DFT results

bare Ge(100), with buckled dimers (p(2×2)), reaction N2H4 → NHNH2* + H* (dissociative adsorption), 1.28 nm² cell; r2SCAN+rVV10 (remark: this method missed its lab check on barriers); activation barrier (from the adsorbed state) 1.22 eV; transition-state energy (relative to the separated reactants) -0.22 eV; reverse barrier 0.82 eV
β-Si3N4(0001) with 6.0 NH2 and 6.0 NH per nm², reaction N-Ta(NH2)(NMe2)3* + NH3 → N-Ta(NH2)2(NMe2)2* + HNMe2 (co-reactant's ligand exchange; following N-H* + Ta(NMe2)5 → N-Ta(NMe2)4* + HNMe2 and then N-Ta(NMe2)4* + NH3 → N-Ta(NH2)(NMe2)3* + HNMe2; the grafted Ta is bonded to one NH of the surface), 1.50 nm² cell; rev-vdW-DF2//r2SCAN+rVV10 (remark: r2SCAN+rVV10 missed its lab check on barriers); activation barrier (from the adsorbed state) 0.80 eV; transition-state energy (relative to the separated reactants) 0.41 eV; reverse barrier (from the adsorbed products) 0.34 eV; overall barrier (largest rise from any state to a later one, desorption included) 0.80 eV
amorphous SiO2 slab terminated with OH at an areal density of 4.1 nm⁻², etch step (*O)3SiF + HF(g) + iPrOH(g) → (*O)2SiF2 + *OH + CH3(CH(CH3)(OH))(g) (HF breaking the Si-O back bond, with iPrOH as the proton's relay), at the Si that starts bonded to F at 1.58, O at 1.60, O at 1.61 and O at 1.63 Å, whose 1.61 Å bond breaks, 1.45 nm² cell; r2SCAN+rVV10 (remark: this method missed its lab check on barriers; a higher saddle may lie on the way; one patch of a glass that a learned potential made; one site of one small amorphous model; the reference surface relaxed to a lower form; the surface is metastable, as it has a lower form); activation barrier (from the adsorbed state) 0.96 eV
chlorine-passivated Si(100)-2×1 surface with one chlorine atom on each dimer atom, etch step (*Si)2(*SiCl)SiCl + ClF(g) → (*Si)2SiClF + *SiCl2 (ClF breaking the Si-Si dimer bond), 1.18 nm² cell; r2SCAN+rVV10 (remark: this method missed its lab check on barriers; a lower path may exist; for an etchant aimed at that atom, though a free one may go elsewhere); activation barrier (from the adsorbed state) 0.55 eV; transition-state energy (relative to the separated reactants) 0.34 eV; overall barrier (largest rise from any state to a later one) 0.55 eV